Calculated properties

formula, space group, method, calculated band-gap energy [eV], observed
Li2HfS3, C2/c, HSE06, 2.2, -
La2CuPtO6, P21/c, HSE06, 2.2, -
UPt2Ge2, P4/nmm, r2SCAN, 0.0, "band gap 0 eV (CaBe2Ge2 type, a metal, no gap)"
AlTi2O4, I-4, HSE06, 1.1, -
Y4CoAg, C2/c, r2SCAN, 0.0, -
PaHBrCl, R3m, HSE06, 0.2, -
RbSrRu2O8, C2/m, HSE06, 0.0, -
RbMgScSe3, P21/m, HSE06, 2.8, -